Simulation summary

HSE06+rVV10 on r2SCAN+rVV10 geometries run on Cd adatom on a free-standing 1T-SnS2 monolayer containing a single top-layer S vacancy, as adsorbed, incident from above, supercell with 47 atoms in the sheet finished: highest filled level relative to the vacuum (on the atom's side) = -5.52 eV, lowest empty level relative to the vacuum (on the atom's side) = -4.72 eV
rev-vdW-DF2 run on reaction AlH(iPr-amd)* → AlH* + iPr-amd* on Al-terminated NiAl(100), iPr-amd: N,N'-diisopropylacetamidinate (remark: this method puts whole depositions too far uphill) finished: reaction energy (each species adsorbed separately) = -0.34 eV
r2SCAN meta-GGA run on amorphous In-Zn-O with In:Zn = 5:1, Zn atom (bonded to 4 O; 3.99 Å from the defect) at an O vacancy (charge 0; the missing O was bonded to 3 In and 1 Zn; nearest metals In at 2.0 Å, In at 2.2 Å, In at 2.5 Å, Zn at 3.3 Å and In at 3.5 Å) (remark: not checked against measurements; a learned potential made the glass; it may ionize in a larger cell; with the core hole its sign may differ) finished: initial-state Zn 1s binding-energy shift (relative to its element's mean in the defect-free film) = 0.14 eV, initial-state Zn 1s binding-energy shift (relative to the same atom without the defect) = 0.05 eV
r2SCAN meta-GGA run on a-In–Ga–Zn–O with cation ratio In:Ga:Zn = 2:1:2, O atom (bonded to 1 In, 1 Ga and 2 Zn at 1.96 to 2.18 Å), quenched, defect-free, sample ID 5 (remark: such values missed their lab check; a learned potential made the glass) finished: quadrupole coupling C_Q of ¹⁷O = -1.94 MHz, field-gradient asymmetry η = 0.75
r2SCAN meta-GGA run on Mo3Si in #223, molybdenum-site indium (In_Mo) finished: Bader charge of In = 0.30 e, magnetic moment of In = 0 μB, relaxation volume = 6.5 Å³, shortest In-Mo distance = 2.55 Å, shortest In-Si distance = 2.78 Å
PBEsol on HSE06 geometries run on zinc blende GaP, vacancy–magnesium complex (V_P–Mg_Ga), charge -1, spin 1/2, about Cs symmetry, nucleus: P with 4 Ga at 2.35 to 2.38 Å, 2.38 Å from the atom with the most spin, mean of 2 alike (remark: the isotropic part lacks core polarization; in a test radical the isotropic part was over 25% off the all-electron value) finished: isotropic ³¹P hyperfine coupling a = 126 MHz, axial ³¹P hyperfine coupling b (A∥ = a + 2b) = 17.7 MHz
ωB97M-V/SMD//B3LYP-D4 run on Si-O hydrolysis of SiF3-OZr(OH)3(aq) by H2O (Zr silicate cluster), associative pathway in pure water, 3 extra explicit H2O (remark: this method missed its lab check; the metal has fewer neighbors than in many solids, so may react far more easily than its film; the metal may hold too few waters; forms with a further bridge, which can be much lower, were left out) finished: Gibbs energy barrier at 25 °C (largest rise from the reactants or any minimum reached first) = 48.7 kJ/mol, log10 of the Eyring rate per bond in s⁻¹ (25 °C, in pure water) = 4.3
r2SCAN+rVV10 run on perovskite BaTiO3 with 1 Sc for Ti and 1 interstitial H in 8 formula units, lowest arrangement found, stress-free, space group P1, pseudocubic axes a ≤ b ≤ c (remark: not checked against measurements; includes local shifts around the defects) finished: mean polar displacement of Ti along a = 0.010 Å, mean polar displacement of Ti along b = 0.045 Å, mean polar displacement of Ti along c = 0.145 Å
PBE0-D3(BJ)/SMD//B3LYP-D4 run on the aqueous reaction HF + Sn(OH)3(OSnF2(OH)) → SnF3(OH) + Sn(OH)4, undissociated molecules at 1 mol/L in pure water, no explicit solvent (remark: checked against only a few measurements; the continuum hydrates HF too weakly) finished: Gibbs energy of reaction at 25 °C = -22.0 kJ/mol
HSE06 on r2SCAN geometries run on a-In–Ga–Zn–O with cation ratio In:Ga:Zn = 1:2:1, O atom (bonded to 1 In and 2 Ga at 1.85 to 2.08 Å), quenched, defect-free, sample ID 5 (remark: such values missed their lab check; a learned potential made the glass) finished: quadrupole coupling C_Q of ¹⁷O = 6.62 MHz
r2SCAN ΔSCF on r2SCAN+rVV10 geometries run on OH/NH-terminated β-Si3N4(0001) with 6.0 OH nm⁻² and 6.0 NH nm⁻², Al atom (bonded to 3 C, and to O of the surface) of intact adsorbed AlMe3, adsorbate coverage of 0.67 per nm² (remark: not checked against measurements; the surface is metastable, as it has a lower form) finished: core-level Al 2p3/2 binding-energy shift (relative to Al bonded to 3 C in gaseous AlMe3) = -1.45 eV, initial-state part of the Al 2p3/2 shift (relative to Al bonded to 3 C in gaseous AlMe3) = -0.32 eV, final-state (screening) part of the Al 2p3/2 shift (relative to Al bonded to 3 C in gaseous AlMe3) = -1.13 eV
r2SCAN+rVV10 run on pristine Ir(111), surface Ir atom (bonded to 9 Ir, and to Sn of the adsorbate; level with the adsorbate-free surface's top heavy atom) beside intact adsorbed SnCl4, adsorbate coverage of 0.98 per nm² (remark: partly dissociated, with a bond stretched by over 18%; at best metastable, as a reacted form is lower) finished: shortest bond length Ir-Ir = 2.66 Å, longest bond length Ir-Ir = 2.75 Å, bond length Ir-Sn (to the adsorbate) = 2.64 Å
r2SCAN molecular dynamics run on initially bare Mo(110), then modified (added N: 3.6 per nm²), recoil ejection of Mo from the surface, kick along the outward normal to the Mo atom, which has 10 Mo-Mo and 1 Mo-N bonds to the surface and lies 1.08 Å below the highest atom, 0.84 nm² cell at 0 K, one trajectory after a recoil of 11.49 eV finished: gain in potential energy (at 100.73 fs) = 8.67 eV, gain in potential energy (at 131.6 fs) = 8.99 eV, gain in potential energy (at 170.08 fs) = 9.46 eV, gain in potential energy (at 226.22 fs) = 9.18 eV
ωB97M-V/SMD//B3LYP-D4 with no outer waters run on [Bi(C2H3N3)2(H2O)6]3+ in water, square antiprismatic, singlet, ligand bound by 2 ring N, protonated at ring N ×2; ligand, in any protonation state: 1,2,4-triazole finished: intrinsic atomic orbital charge on Bi = 1.76 e, mean intrinsic atomic orbital charge per 1,2,4-triazole ligand = 0.30 e, mean intrinsic atomic orbital charge per water ligand = 0.11 e, intrinsic atomic orbital charge on the most positive H = 0.429 e
B2GP-PLYP-D3(BJ)//ωB97X-D3(BJ) run on gas-phase dissociation CoCp(CO)(OH2) → Co(CO)(OH2) + Cp (remark: not checked against measurements; a ground state's spin is unsure; spin-contaminated; an electronic state is unsure) finished: bond dissociation energy at 0 K = 3.09 eV
RPBE on r2SCAN+rVV10 geometries run on short-circuited VN(111)/ZrO2(001)/VN(111) capacitor with a polar Pca2_1 film and N-terminated electrodes, monodomain film of 8 cation layers, rocksalt VN electrodes strained to the film lattice, sharp interfaces, P relative to cubic fluorite (remark: the same calculation in r2SCAN+rVV10 missed its lab check; the electrode is strained by up to 5.0%; an electrode reconstructed; includes any change in the interface's bonding) finished: change in the electron barrier on polarization switching (pointing away from the electrode minus toward it) = -0.85 eV